{"formula": "amorphous InGaZnO4 (cooled at 270 K/ps)", "case": "In atom (bonded to 5 O at 2.02 to 2.32 Å), defect-free, quenched sample 6", "xc": "r²SCAN with semicore states", "remark": "such values missed their lab check, which had only other elements; a learned potential made the glass", "C_Q(¹¹⁵In) [MHz]": 211}